Simulation summary

According to r2SCAN molecular dynamics, one impact of a neutral 5 eV H atom on fluorine-terminated silicon (100) in the 2×1 reconstruction (one F at each end of every dimer) (incident along the normal, on a line that passes 1.31 Å from Si 2.5 Å below the top and 0.63 Å from Si 3.9 Å below the top, slab at 0 K, at the moment of the greatest force on the projectile) (remark: one trajectory, not a mean) has a force on the projectile of 24.6 eV/Å, a distance from the projectile to the nearest Si atom of 1.02 Å, a depth of the projectile (below the host's highest atom, negative above it) of 2.87 Å and a kinetic energy of the projectile of 0.38 eV.